Computed values

[PBEsol] orthorhombic La6AgIn5 [Cmmm]: density of states within about 0.4 eV of the Fermi level = 0.897 states/eV per atom